compound, space group, system, functional, remark, result, experiment
Si5C, #156, P = 4 GPa, HSEsol, without LO-TO splitting, highest zone-center phonon frequency 780 cm-1, -
ScInN2, P-4m2, -, rSCAN, -, volume 15.0 Å³/atom, -
LaPtIn3, #107, "biaxial ε∥ = -1%, (001) plane", DFT-HSE06, -, volume 24.8 Å³/atom, -
AuCoP, #129, -, DFT-HSE06, -, formation energy 0.06 eV/atom, -
NbTiGe, #139, -, LDA (VWN), -, density of states within about 0.2 eV of the Fermi level 0.674 states/eV per atom, -
CsK2F3, #164, -, DD-RSH-CAM, -, calculated smallest direct gap 11.71 eV, -
SrAuZn, Imma, -, DFT-PBEsol, -, lowest optical phonon at the zone centre (negative if imaginary) 53.32 cm⁻¹; electron-phonon coupling constant λ 0.639; electrons' mean free path at 300 K 4.539 nm, -
Hf4CN3, #47, -, PET-OMAD-S (machine-learned potential), -, formation energy -1.76 eV/atom, -
Cu2Ga2STe3, #5, "biaxial ε∥ = +2%, (001) plane", DFT-PBEsol, -, volume 24.9 Å³/atom, -
tetragonal ZrO2, -, -, DFT-r2SCAN, -, mean electronic relative permittivity 5.074; long-wavelength refractive index (mean over directions) 2.252; birefringence (extraordinary less ordinary index) -0.132, "electronic permittivity = 4.9 (tetragonal, orientation average); ZrO2 (baddeleyite, P21/c): size of the birefringence = 0.07 (single crystal, at 589 nm); ZrO2 (tetragonal, P42/nmc): refractive index = 2.05 (film, visible region, approximate)"
Sb2S, P4/nmm, -, HSE06+D3(BJ), -, volume 22.9 Å³/atom, -
CrCu3, #221, -, rMGGAC, not the ground state, density of states within about 0.2 eV of the Fermi level 0.398 states/eV per atom; mean Fermi velocity 5.582 10⁵ m/s; spin polarisation near the Fermi level -16.42 %; largest spin moment on one atom 3.752 μB, -
BaCu2As2, #123, with the lattice vectors of BaPd2As2, PET-MAD-S 1.6 (machine-learned potential), -, lowest optical phonon at the zone centre (negative if imaginary) 65.02 cm⁻¹, -
YNiGa, #187, -, optPBE-vdW, -, density of states within about 0.2 eV of the Fermi level 0.780 states/eV per atom; mean Fermi velocity 4.361 10⁵ m/s, -
VSe2, #160, -, r2SCAN+D3(BJ), -, volume 20.3 Å³/atom, -
w-AlN, -, under uniaxial strain of -1% in the [0001] direction, MEAM (force field), -, "energy relative to the unstrained cell 0.765 meV/atom; uniaxial stress, positive in tension -2.319 GPa", -